Computed values

According to r2SCAN meta-GGA, a MoTa₂N₃(10-11) slab (No. 189) (9.7 Å film) has a density of states N(E) averaged over approximately E_F ± 0.2 eV of 0.327 states/eV per atom.

At the r2SCAN meta-GGA level, a CuNi(001) slab (No. 141) (8.7 Å film) shows a density of states N(E) averaged over approximately E_F ± 0.2 eV of 0.932 states/eV per atom, a degree of spin polarisation around E_F of -74.88 % and a highest spin magnetic moment among all atomic sites of 0.731 Bohr magnetons.